According to GAM, rhombohedral AlGa₅P₂As₄ (R3) (+1.2% axial strain in the [11̄00] direction) has a volume per atom of 23 Å^3/atom.
According to DFT (PBEsol), SrTa2SO5 (Cm) has a bulk modulus B_0 of 82 GPa.
At the PET-MAD-S 1.6 (machine-learned potential) level, cubic Cu₇Te (Fm3̄m) shows a wavenumber of the lowest-lying optical phonon at the Brillouin zone centre (negative if imaginary) of 75.22 cm⁻¹.
At the DFT-LDA level, rhombohedral NiCaF₆ (R3̄) shows a volume per atom of 11 Å^3/atom.
According to HSE06 hybrid DFT, tetragonal Zn₂Pd₂La₄BC (I4/mmm) has an elastic stiffness constant C33 of 183.7 GPa, an elastic stiffness constant C44 of 22.69 GPa, a Hill-averaged Poisson ratio of 0.312, a longitudinal wave velocity of the polycrystalline aggregate of 4.143 km/s, a shear sound speed (polycrystalline) of 2.166 km/s and an elastic-constant Debye temperature T_D of 252.3 K.
According to DFT (PBEsol), orthorhombic AlRuMg (Pmmm) has a formation energy from the elements of -0.2 eV atom⁻¹.
At the vdW-DF3-opt2 level, rhombohedral Pt₂HfS₆ (R3̄) shows an average electron effective mass of 0.74 m0.
At the DFT (PBEsol) level, Ba2Ru4Ge2AsP (Amm2) shows an electronic DOS in a window of about ±0.4 eV centered on the Fermi energy of 0.475 states/eV per atom, a Hill shear modulus of 51.66 GPa, a Young's modulus E in the Hill approximation of 126.7 GPa, a highest phonon frequency at q = 0 for the cell used in the calculation of 394.7 cm⁻¹, a Hill-averaged Poisson ratio of 0.227 and a longitudinal wave velocity of the polycrystalline aggregate of 4.348 km/s.
According to RS-DDH, CsRbAgCl7 (I-4m2) has a calculated energy band gap of 2.1 eV.
According to HSEsol, alpha-ThSi2-type lanthanum digermanide has a volume per atom of 23 Å^3/atom.
At the DFT-LDA level, orthorhombic NiSr₂P (Amm2) (same cell size and shape as Ca₂NiP) shows an electronic DOS in a window of about ±0.2 eV centered on the Fermi energy of 0.642 states/eV per atom and an average v_F of 2.727 10⁵ m/s.
At the DFT (PBEsol) level, Cu2Pt (Fd-3m) shows a ρ(300 K) of 5 micro-ohm cm.